Simulation summary

With PBE, we obtain for CsCl-type YAu a net spin moment of 0.00 μB/atom. Calculations on In1 Nb1 S2 in P6̄m2 with r2SCAN yield a net spin moment of 0.00 μB/atom. Calculations on WC-type vanadium nitride with LDA yield a net spin moment of 0.00 μB/atom. With r2SCAN, we obtain for Gd1 Pb1 Pt2 in P6₃/mmc (remark: the magnetic order is undecided) a net spin moment of 1.80 μB/atom.